Computed values

* WTiMo2S8 (Pmm2, orthorhombic), neutral vacant S site (next to 2 Mo and 1 W), 24-atom supercell, referenced to the pure elements: PET-OMat-S (machine-learned potential) (remark: doubtful: it includes the strain energy of another functional's geometry) formation energy 3.0 eV
* Ca2AuAg (Fm-3m), neutral Ag vacancy, 32-atom cell, from the pure elements: HSE06 (remark: doubtful: it includes the strain energy of another functional's geometry) formation energy 0.4 eV
* SrCuP (P-6m2, hexagonal), neutral vacant P site, 24-atom supercell, referenced to the pure elements: MS-PBEl (remark: doubtful: it includes the strain energy of another functional's geometry) formation energy 3.4 eV
* Hf3Ti2Ge3 (P63/mcm, hexagonal), neutral Ge interstitial, 32-atom supercell, referenced to the pure elements: r2SCAN formation energy 0.5 eV